DFT results

compound & symmetry & case & theory & result \\
\hline
ZrSnSe4 & - & sheet, +3% biaxial strain in its plane & DFT (r2SCAN) & energy relative to the unstrained cell 17.41 meV/atom; mean in-plane stress, positive in tension 2.045 N/m \\
NaLiBa6N2 & P-6m2 & - & DFT (PBEsol) & density of states within about 0.2 eV of the Fermi level 0.770 states/eV per atom \\
CsBiNb2O7 & P4/mmm & - & HSE06@PBE & computed band gap 3.47 eV \\
SrTiN2 & P4/nmm & at 20 GPa & AM05 & hole mass (harmonic mean over directions) 0.256 m_e \\